Computed values

LiCaTiF₆ [P-31c, #163] was studied in r²SCAN, where its ρ equals 3.06 g cm⁻³, its E_hull (compound itself excluded from the hull) equals 6 meV per atom and its atomisation energy per atom equals 5.25 eV per atom. Na4MnCl5 [Cmcm] was studied in r2SCAN+U+rVV10, where its ρ equals 2.49 g cm⁻³.